Computed values

* H-precovered Ru(0001) (11.8 H per nm²) with adsorbed RuOF4, 1.02 nm² cell: optB88-vdW//rev-vdW-DF2 (remark: the same calculation in rev-vdW-DF2 missed its lab check on clean surfaces) adsorption energy, with more negative values meaning stronger binding -3.12 eV, change in adsorbate binding energy from the clean surface (positive = weakened, negative = strengthened) 1.57 eV